Simulation summary

1. PbSnSSe in Pm, neutral Pb-on-Sn antisite (next to 3 Se), 32-atom cell, from the pure elements: DFT-LDA (remark: doubtful: it includes the strain energy of another functional's geometry) E_form -0.07 eV
2. PtAl4Si in P4/mmm, neutral Pt-on-Al antisite, 24-atom cell, from the pure elements: r2SCAN meta-GGA E_form -0.56 eV
3. MoSn2 in No. 140, neutral hydrogen interstitial defect, Mo-rich limit, 24-atom supercell: DFT (PBEsol) E_form 0.57 eV
4. NbPd9Al2 in P4/mmm, neutral Al vacancy, 48-atom cell, from the pure elements: HSE06 hybrid DFT (remark: doubtful: it includes the strain energy of another functional's geometry) E_form 4.09 eV